Al1 Au1 O6 Ti2 in P4/mmm was studied in r²SCAN, where its formation energy per atom equals -2.0 eV/atom.
Cu3Pb in I4/mmm was studied in GGA-PBEsol, where its formation energy per atom equals 0.2 eV/atom.